{"compound": "an isolated pair of neutral Ne and In atoms", "system": "lowest electronic state found, relative to the separate atoms", "method": "scalar-relativistic Hartree-Fock", "remark": "not checked against measurements", "interaction energy at a separation of 3 Å [eV]": 0.092}
{"compound": "isolated system of one neutral carbon atom and one neutral krypton atom", "system": "lowest electronic state found, relative to the separate atoms", "method": "scalar-relativistic MP2", "remark": "not checked against measurements", "interaction energy at a separation of 1.5 Å [eV]": 4.530, "interaction energy at a separation of 1.6 Å [eV]": 2.976, "interaction energy at a separation of 1.8 Å [eV]": 1.331, "interaction energy at a separation of 2 Å [eV]": 0.608, "interaction energy at a separation of 2.2 Å [eV]": 0.265, "interaction energy at a separation of 2.4 Å [eV]": 0.096}
{"compound": "isolated system of one neutral rubidium atom and one neutral zirconium atom", "system": "lowest electronic state found, relative to the separate atoms", "method": "scalar-relativistic Hartree-Fock", "remark": "not checked against measurements", "interaction energy at a separation of 0.7 Å [eV]": 738.4, "interaction energy at a separation of 0.8 Å [eV]": 470.5, "interaction energy at a separation of 0.9 Å [eV]": 310.6, "interaction energy at a separation of 1 Å [eV]": 208.9, "interaction energy at a separation of 1.1 Å [eV]": 143.6, "interaction energy at a separation of 1.2 Å [eV]": 98.70}
{"compound": "an isolated pair of neutral Au and Tl atoms", "system": "lowest electronic state found, relative to the separate atoms", "method": "scalar-relativistic LDA", "remark": "not checked against measurements", "interaction energy at a separation of 0.45 Å [eV]": 8281.3, "interaction energy at a separation of 0.5 Å [eV]": 5761.7, "interaction energy at a separation of 0.6 Å [eV]": 3028.9, "interaction energy at a separation of 0.7 Å [eV]": 1711.1, "interaction energy at a separation of 0.8 Å [eV]": 1008.1, "interaction energy at a separation of 0.9 Å [eV]": 614.8}
{"compound": "isolated system of one neutral cesium atom and one neutral thallium atom", "system": "lowest electronic state found, relative to the separate atoms", "method": "scalar-relativistic MP2", "remark": "not checked against measurements; lacks spin-orbit coupling, which matters here", "interaction energy at a separation of 1.2 Å [eV]": 165.4, "interaction energy at a separation of 1.3 Å [eV]": 111.5, "interaction energy at a separation of 1.4 Å [eV]": 76.54, "interaction energy at a separation of 1.5 Å [eV]": 53.27, "interaction energy at a separation of 1.6 Å [eV]": 37.48, "interaction energy at a separation of 1.8 Å [eV]": 18.99}
{"compound": "an isolated pair of neutral La and Os atoms", "system": "lowest electronic state found, relative to the separate atoms", "method": "scalar-relativistic PBE0", "remark": "not checked against measurements", "interaction energy at a separation of 0.4 Å [eV]": 8942.9, "interaction energy at a separation of 0.45 Å [eV]": 6218.8, "interaction energy at a separation of 0.5 Å [eV]": 4475.0, "interaction energy at a separation of 0.6 Å [eV]": 2461.2, "interaction energy at a separation of 0.7 Å [eV]": 1407.1, "interaction energy at a separation of 0.8 Å [eV]": 835.8}
{"compound": "an isolated pair of neutral P and Ag atoms", "system": "lowest electronic state found, relative to the separate atoms", "method": "scalar-relativistic Hartree-Fock", "remark": "not checked against measurements", "interaction energy at a separation of 1.2 Å [eV]": 43.35, "interaction energy at a separation of 1.3 Å [eV]": 28.43, "interaction energy at a separation of 1.4 Å [eV]": 18.86, "interaction energy at a separation of 1.5 Å [eV]": 12.54, "interaction energy at a separation of 1.6 Å [eV]": 8.272, "interaction energy at a separation of 1.8 Å [eV]": 3.338}
{"compound": "isolated system of one neutral fluorine atom and one neutral gold atom", "system": "lowest electronic state found, relative to the separate atoms", "method": "scalar-relativistic r2SCAN", "remark": "not checked against measurements", "interaction energy at a separation of 0.6 Å [eV]": 585.6, "interaction energy at a separation of 0.7 Å [eV]": 334.3, "interaction energy at a separation of 0.8 Å [eV]": 198.2, "interaction energy at a separation of 0.9 Å [eV]": 119.6, "interaction energy at a separation of 1 Å [eV]": 71.87, "interaction energy at a separation of 1.1 Å [eV]": 42.07}
{"compound": "isolated system of one neutral aluminum atom and one neutral hafnium atom", "system": "lowest electronic state found, relative to the separate atoms", "method": "scalar-relativistic r2SCAN", "remark": "not checked against measurements; lacks spin-orbit coupling, which matters here", "interaction energy at a separation of 1.5 Å [eV]": 13.76, "interaction energy at a separation of 1.6 Å [eV]": 9.003, "interaction energy at a separation of 1.8 Å [eV]": 3.474, "interaction energy at a separation of 2 Å [eV]": 0.817, "interaction energy at a separation of 2.2 Å [eV]": -0.766, "interaction energy at a separation of 2.4 Å [eV]": -1.624}
{"compound": "isolated system of one neutral helium atom and one neutral sulfur atom", "system": "lowest electronic state found, relative to the separate atoms", "method": "scalar-relativistic Hartree-Fock", "remark": "not checked against measurements", "interaction energy at a separation of 0.05 Å [eV]": 6615.8, "interaction energy at a separation of 0.07 Å [eV]": 4240.9, "interaction energy at a separation of 0.1 Å [eV]": 2538.3, "interaction energy at a separation of 0.125 Å [eV]": 1789.5, "interaction energy at a separation of 0.15 Å [eV]": 1322.8, "interaction energy at a separation of 0.2 Å [eV]": 802.3}
{"compound": "isolated system of one neutral argon atom and one neutral antimony atom", "system": "lowest electronic state found, relative to the separate atoms", "method": "scalar-relativistic r2SCAN", "remark": "not checked against measurements", "interaction energy at a separation of 0.6 Å [eV]": 976.6, "interaction energy at a separation of 0.7 Å [eV]": 581.7, "interaction energy at a separation of 0.8 Å [eV]": 362.1, "interaction energy at a separation of 0.9 Å [eV]": 237.5, "interaction energy at a separation of 1 Å [eV]": 161.1, "interaction energy at a separation of 1.1 Å [eV]": 111.4}
{"compound": "an isolated pair of neutral Ni and Pd atoms", "system": "lowest electronic state found, relative to the separate atoms", "method": "scalar-relativistic MP2", "remark": "not checked against measurements", "interaction energy at a separation of 1.3 Å [eV]": 28.10, "interaction energy at a separation of 1.4 Å [eV]": 16.81, "interaction energy at a separation of 1.5 Å [eV]": 10.09, "interaction energy at a separation of 1.6 Å [eV]": 6.734, "interaction energy at a separation of 1.8 Å [eV]": 2.004, "interaction energy at a separation of 2 Å [eV]": -0.582}
{"compound": "isolated system of one neutral lithium atom and one neutral vanadium atom", "system": "lowest electronic state found, relative to the separate atoms", "method": "scalar-relativistic r2SCAN", "remark": "not checked against measurements; r2SCAN's free V atom has a configuration that isn't the lowest in CCSD(T)", "interaction energy at a separation of 0.5 Å [eV]": 184.7, "interaction energy at a separation of 0.6 Å [eV]": 111.3, "interaction energy at a separation of 0.7 Å [eV]": 69.83, "interaction energy at a separation of 0.8 Å [eV]": 44.03, "interaction energy at a separation of 0.9 Å [eV]": 27.80, "interaction energy at a separation of 1 Å [eV]": 17.85}
{"compound": "isolated system of one neutral tantalum atom and one neutral rhenium atom", "system": "lowest electronic state found, relative to the separate atoms", "method": "scalar-relativistic r2SCAN", "remark": "not checked against measurements; lacks spin-orbit coupling, which matters here", "interaction energy at a separation of 1.1 Å [eV]": 155.2, "interaction energy at a separation of 1.2 Å [eV]": 91.16, "interaction energy at a separation of 1.3 Å [eV]": 52.18, "interaction energy at a separation of 1.4 Å [eV]": 28.30, "interaction energy at a separation of 1.5 Å [eV]": 13.80, "interaction energy at a separation of 1.6 Å [eV]": 5.155}
{"compound": "isolated system of one neutral zinc atom and one neutral xenon atom", "system": "lowest electronic state found, relative to the separate atoms", "method": "scalar-relativistic ωB97M-V", "remark": "not checked against measurements", "interaction energy at a separation of 2.2 Å [eV]": 2.813, "interaction energy at a separation of 2.4 Å [eV]": 1.647, "interaction energy at a separation of 2.6 Å [eV]": 0.969, "interaction energy at a separation of 2.8 Å [eV]": 0.560, "interaction energy at a separation of 3 Å [eV]": 0.312, "interaction energy at a separation of 3.25 Å [eV]": 0.136}
{"compound": "isolated system of one neutral platinum atom and one neutral lead atom", "system": "lowest electronic state found, relative to the separate atoms", "method": "scalar-relativistic LDA", "remark": "not checked against measurements", "interaction energy at a separation of 0.45 Å [eV]": 8271.8, "interaction energy at a separation of 0.5 Å [eV]": 5753.6, "interaction energy at a separation of 0.6 Å [eV]": 3022.0, "interaction energy at a separation of 0.7 Å [eV]": 1704.9, "interaction energy at a separation of 0.8 Å [eV]": 1002.5, "interaction energy at a separation of 0.9 Å [eV]": 609.9}
{"compound": "isolated system of one neutral argon atom and one neutral hafnium atom", "system": "lowest electronic state found, relative to the separate atoms", "method": "scalar-relativistic r2SCAN", "remark": "not checked against measurements; lacks spin-orbit coupling, which matters here", "interaction energy at a separation of 1.6 Å [eV]": 13.92, "interaction energy at a separation of 1.8 Å [eV]": 6.521, "interaction energy at a separation of 2 Å [eV]": 3.075, "interaction energy at a separation of 2.2 Å [eV]": 1.513, "interaction energy at a separation of 2.4 Å [eV]": 0.813, "interaction energy at a separation of 2.6 Å [eV]": 0.461}
{"compound": "an isolated pair of neutral Si and Kr atoms", "system": "lowest electronic state found, relative to the separate atoms", "method": "scalar-relativistic r2SCAN", "remark": "not checked against measurements", "interaction energy at a separation of 1.8 Å [eV]": 4.679, "interaction energy at a separation of 2 Å [eV]": 2.054, "interaction energy at a separation of 2.2 Å [eV]": 0.844, "interaction energy at a separation of 2.4 Å [eV]": 0.291, "interaction energy at a separation of 2.6 Å [eV]": 0.048, "interaction energy at a separation of 2.8 Å [eV]": -0.050}
{"compound": "an isolated pair of neutral P and Ar atoms", "system": "lowest electronic state found, relative to the separate atoms", "method": "scalar-relativistic Hartree-Fock", "remark": "not checked against measurements", "interaction energy at a separation of 2.8 Å [eV]": 0.555, "interaction energy at a separation of 3 Å [eV]": 0.315, "interaction energy at a separation of 3.25 Å [eV]": 0.153, "interaction energy at a separation of 3.5 Å [eV]": 0.073}
{"compound": "isolated system of one neutral arsenic atom and one neutral tantalum atom", "system": "lowest electronic state found, relative to the separate atoms", "method": "scalar-relativistic r2SCAN", "remark": "not checked against measurements; lacks spin-orbit coupling, which matters here", "interaction energy at a separation of 1.6 Å [eV]": 10.00, "interaction energy at a separation of 1.8 Å [eV]": 0.745, "interaction energy at a separation of 2 Å [eV]": -2.897, "interaction energy at a separation of 2.2 Å [eV]": -3.883}
{"compound": "isolated system of one neutral aluminum atom and one neutral lanthanum atom", "system": "lowest electronic state found, relative to the separate atoms", "method": "scalar-relativistic LDA", "remark": "not checked against measurements", "interaction energy at a separation of 0.25 Å [eV]": 7704.7, "interaction energy at a separation of 0.3 Å [eV]": 5119.9, "interaction energy at a separation of 0.35 Å [eV]": 3496.3, "interaction energy at a separation of 0.4 Å [eV]": 2438.9, "interaction energy at a separation of 0.45 Å [eV]": 1756.2, "interaction energy at a separation of 0.5 Å [eV]": 1305.9}
{"compound": "isolated system of one neutral chlorine atom and one neutral rhodium atom", "system": "lowest electronic state found, relative to the separate atoms", "method": "scalar-relativistic PBE0", "remark": "not checked against measurements", "interaction energy at a separation of 0.25 Å [eV]": 8186.8, "interaction energy at a separation of 0.3 Å [eV]": 5427.7, "interaction energy at a separation of 0.35 Å [eV]": 3769.1, "interaction energy at a separation of 0.4 Å [eV]": 2624.5, "interaction energy at a separation of 0.45 Å [eV]": 1877.1, "interaction energy at a separation of 0.5 Å [eV]": 1380.0}
{"compound": "an isolated pair of neutral Li and Rh atoms", "system": "lowest electronic state found, relative to the separate atoms", "method": "scalar-relativistic r2SCAN", "remark": "not checked against measurements", "interaction energy at a separation of 0.8 Å [eV]": 59.27, "interaction energy at a separation of 0.9 Å [eV]": 35.58, "interaction energy at a separation of 1 Å [eV]": 21.18, "interaction energy at a separation of 1.1 Å [eV]": 12.55, "interaction energy at a separation of 1.2 Å [eV]": 7.452, "interaction energy at a separation of 1.3 Å [eV]": 4.465}
{"compound": "isolated system of one neutral sulfur atom and one neutral osmium atom", "system": "lowest electronic state found, relative to the separate atoms", "method": "scalar-relativistic r2SCAN", "remark": "not checked against measurements; lacks spin-orbit coupling, which matters here", "interaction energy at a separation of 1 Å [eV]": 123.9, "interaction energy at a separation of 1.1 Å [eV]": 76.03, "interaction energy at a separation of 1.2 Å [eV]": 45.50, "interaction energy at a separation of 1.3 Å [eV]": 26.25, "interaction energy at a separation of 1.4 Å [eV]": 14.04, "interaction energy at a separation of 1.5 Å [eV]": 6.321}
{"compound": "isolated system of one neutral tin atom and one neutral bismuth atom", "system": "lowest electronic state found, relative to the separate atoms", "method": "scalar-relativistic LDA", "remark": "not checked against measurements", "interaction energy at a separation of 0.9 Å [eV]": 569.7, "interaction energy at a separation of 1 Å [eV]": 360.5, "interaction energy at a separation of 1.1 Å [eV]": 229.2}
{"compound": "isolated system of one neutral potassium atom and one neutral barium atom", "system": "lowest electronic state found, relative to the separate atoms", "method": "scalar-relativistic CCSD(T)", "remark": "not checked against measurements", "interaction energy at a separation of 0.9 Å [eV]": 280.5, "interaction energy at a separation of 1 Å [eV]": 196.1, "interaction energy at a separation of 1.1 Å [eV]": 136.6, "interaction energy at a separation of 1.2 Å [eV]": 96.02, "interaction energy at a separation of 1.3 Å [eV]": 69.24, "interaction energy at a separation of 1.4 Å [eV]": 50.40}
{"compound": "isolated system of one neutral krypton atom and one neutral hafnium atom", "system": "lowest electronic state found, relative to the separate atoms", "method": "scalar-relativistic CCSD(T)", "remark": "not checked against measurements", "interaction energy at a separation of 0.6 Å [eV]": 1607.7, "interaction energy at a separation of 0.7 Å [eV]": 898.6, "interaction energy at a separation of 0.8 Å [eV]": 538.2, "interaction energy at a separation of 0.9 Å [eV]": 336.7, "interaction energy at a separation of 1 Å [eV]": 216.3}
{"compound": "isolated system of one neutral phosphorus atom and one neutral tungsten atom", "system": "lowest electronic state found, relative to the separate atoms", "method": "scalar-relativistic CCSD(T)", "remark": "not checked against measurements", "interaction energy at a separation of 0.45 Å [eV]": 2165.4, "interaction energy at a separation of 0.5 Å [eV]": 1555.6, "interaction energy at a separation of 0.6 Å [eV]": 848.9, "interaction energy at a separation of 0.7 Å [eV]": 500.7, "interaction energy at a separation of 0.8 Å [eV]": 309.7}
{"compound": "an isolated pair of neutral Mg and S atoms", "system": "lowest electronic state found, relative to the separate atoms", "method": "scalar-relativistic MP2", "remark": "not checked against measurements", "interaction energy at a separation of 0.4 Å [eV]": 935.4, "interaction energy at a separation of 0.45 Å [eV]": 720.1, "interaction energy at a separation of 0.5 Å [eV]": 539.1, "interaction energy at a separation of 0.6 Å [eV]": 301.7, "interaction energy at a separation of 0.7 Å [eV]": 178.0, "interaction energy at a separation of 0.8 Å [eV]": 111.0}
{"compound": "isolated system of one neutral krypton atom and one neutral tantalum atom", "system": "lowest electronic state found, relative to the separate atoms", "method": "scalar-relativistic PBE0", "remark": "not checked against measurements; lacks spin-orbit coupling, which matters here", "interaction energy at a separation of 1.1 Å [eV]": 143.0, "interaction energy at a separation of 1.2 Å [eV]": 95.08, "interaction energy at a separation of 1.3 Å [eV]": 63.78, "interaction energy at a separation of 1.4 Å [eV]": 43.09, "interaction energy at a separation of 1.5 Å [eV]": 29.20, "interaction energy at a separation of 1.6 Å [eV]": 19.85}
{"compound": "isolated system of one neutral sodium atom and one neutral zinc atom", "system": "lowest electronic state found, relative to the separate atoms", "method": "scalar-relativistic ωB97M-V", "remark": "not checked against measurements", "interaction energy at a separation of 0.45 Å [eV]": 893.6, "interaction energy at a separation of 0.5 Å [eV]": 657.0, "interaction energy at a separation of 0.6 Å [eV]": 378.1, "interaction energy at a separation of 0.7 Å [eV]": 232.6, "interaction energy at a separation of 0.8 Å [eV]": 143.9, "interaction energy at a separation of 0.9 Å [eV]": 87.75}
{"compound": "an isolated pair of neutral I and Cs atoms", "system": "lowest electronic state found, relative to the separate atoms", "method": "scalar-relativistic ωB97M-V", "remark": "not checked against measurements", "interaction energy at a separation of 1.4 Å [eV]": 86.50, "interaction energy at a separation of 1.5 Å [eV]": 62.69, "interaction energy at a separation of 1.6 Å [eV]": 45.50, "interaction energy at a separation of 1.8 Å [eV]": 24.15, "interaction energy at a separation of 2 Å [eV]": 11.81, "interaction energy at a separation of 2.2 Å [eV]": 4.655}